With transition-state theory on r2SCAN+rVV10, we obtain for the reaction Si-H* + HfCl4 → Si-HfCl3* + HCl (ligand exchange on a hydrogen-ended surface) on H-terminated Si0.5Ge0.5(100)-(2×1) with one H per dimer atom (1.22 nm² surface cell) (remark: not checked against measurements; one random arrangement of the alloy; the products lie above the transition state) a log10 r (r in s⁻¹ per free site), from the gas phase at 1 Torr and 100 °C of -14.7, a log10 r (r in s⁻¹ per free site), from the gas phase at 1 Torr and 200 °C of -11.2, a log10 r (r in s⁻¹ per free site), from the gas phase at 1 Torr and 300 °C of -8.9, a log10 r (r in s⁻¹ per free site), from the gas phase at 1 Torr and 400 °C of -7.2, a log10(k/s⁻¹) from the adsorbed state at 100 °C of -8.7 and a log10(k/s⁻¹) from the adsorbed state at 200 °C of -4.0.
With transition-state theory on HSE06-D3(BJ)//r2SCAN+rVV10, we obtain for the etch step (*Si)2(*SiCl)SiCl + HF(g) → (*Si)2SiClF + *SiHCl (HF breaking the Si-Si dimer bond) on dimerized Si(100)-(2×1) with one terminal Si-Cl bond per dimer atom (1.18 nm² surface cell) (remark: r2SCAN+rVV10 missed its lab check on barriers) a log₁₀ of the barrier-crossing rate (s⁻¹ per free site) from the gas phase at 25 °C and 1 Torr of -23.9, a log₁₀ of the barrier-crossing rate (s⁻¹ per free site) from the gas phase at 250 °C and 1 Torr of -12.3, a log₁₀ of the barrier-crossing rate (s⁻¹ per free site) from the gas phase at 600 °C and 1 Torr of -6.0 and a log10(k/s⁻¹) for barrier crossing from the adsorbed state at 25 °C of -17.2.
Calculations on the reaction SiH4(g) → SiH3* + H* (dissociative adsorption) at the two atoms of one dimer (bare Ge and bare Ge) on adsorbate-free Ge(001)-(2×1) (2.56 nm² surface cell) with transition-state theory on HSE06-D3(BJ)//r2SCAN+rVV10 (remark: r2SCAN+rVV10 missed its lab check on barriers) yield a log10 r (r in s⁻¹ per free site), from the gas phase at 1 Torr and 300 °C of 1.1, a log10 r (r in s⁻¹ per free site), from the gas phase at 1 Torr and 400 °C of 1.4, a log10 r (r in s⁻¹ per free site), from the gas phase at 1 Torr and 500 °C of 1.7, a log10(k/s⁻¹) from the adsorbed state at 300 °C of 6.6, a log10(k/s⁻¹) from the adsorbed state at 400 °C of 7.4 and a log10(k/s⁻¹) from the adsorbed state at 500 °C of 8.0.
Calculations on the ligand transfer F* + SiCl4 → Cl* + SiFCl3, which hands Cl to a top Ca atom (originally bonded to 7 F) on CaF2 (111) (1.52 nm² surface cell) with transition-state theory on RPBE//r2SCAN+rVV10 (remark: r2SCAN+rVV10 missed its lab check on barriers; this method's largest rise lies between other states) yield a log10 r (r in s⁻¹ per free site) from the gas phase at 1 Torr, 150 °C of -13.4, a log10 r (r in s⁻¹ per free site) from the gas phase at 1 Torr, 250 °C of -10.6 and a log10 r (r in s⁻¹ per free site) from the gas phase at 1 Torr, 350 °C of -8.7.
Calculations on the reaction O-Hf(NEtMe)3* + HCOOH → O-Hf(NEtMe)2(O2CH)* + HNEtMe (co-reactant's ligand exchange; following O-H* + Hf(NEtMe)4 → O-Hf(NEtMe)3* + HNEtMe; the grafted Hf is bonded to one O and one OH of the surface) on silanol-terminated SiO2(101) in the α-cristobalite structure, α_OH = 4.9 OH/nm² (single silanols only) (1.63 nm² surface cell) with transition-state theory on RPBE//r2SCAN+rVV10 (remark: r2SCAN+rVV10 missed its lab check on barriers; a higher saddle may lie on the way; a lower path may exist; the saddle may be that of another motion) yield a log10 r (r in s⁻¹ per free site), from the gas phase at 1 Torr and 100 °C of -5.7, a log10 r (r in s⁻¹ per free site), from the gas phase at 1 Torr and 200 °C of -4.4, a log10 r (r in s⁻¹ per free site), from the gas phase at 1 Torr and 300 °C of -3.6 and a log10 r (r in s⁻¹ per free site), from the gas phase at 1 Torr and 400 °C of -3.0.
Calculations on the etch step CF3I(g) → CF3 (on 1 Hf and 1 O) + I (on 2 Hf) (CF3I breaking its C-I bond) on bare monoclinic HfO2(-111) (1.31 nm² cell) with transition-state theory on ωB97M-V//r2SCAN+rVV10 (remark: not checked against measurements) yield a log10 r (r in s⁻¹ per free site) from the gas phase at 1 Torr, 25 °C of -25.0, a log10 r (r in s⁻¹ per free site) from the gas phase at 1 Torr, 250 °C of -13.8, a log10 r (r in s⁻¹ per free site) from the gas phase at 1 Torr, 600 °C of -7.6, a log10(k/s⁻¹) from the adsorbed state at 25 °C of -24.7, a log10(k/s⁻¹) from the adsorbed state at 250 °C of -8.6 and a log10(k/s⁻¹) from the adsorbed state at 600 °C of 0.0.
With transition-state theory on HSE06-D3(BJ)//r2SCAN+rVV10 with a CCSD(T) cluster correction, we obtain for the reaction SiH4(g) + H* → SiH3* + H2(g) (exchange with a surface group; the molecule's Si atom gives one of its own H atoms to the leaving group, and takes the surface's) at a surface C atom on 4H-SiC(000-1) surface covered with H atoms (0.98 nm² supercell) (remark: not checked against measurements; a higher saddle may lie on the way; an unconfirmed saddle) a log10 of the barrier-crossing rate in s⁻¹ per vacant site from the gas phase at 1100 °C and 1 Torr of -1.6, a log10 of the barrier-crossing rate in s⁻¹ per vacant site from the gas phase at 1350 °C and 1 Torr of 0.2 and a log10 of the barrier-crossing rate in s⁻¹ per vacant site from the gas phase at 1600 °C and 1 Torr of 1.4.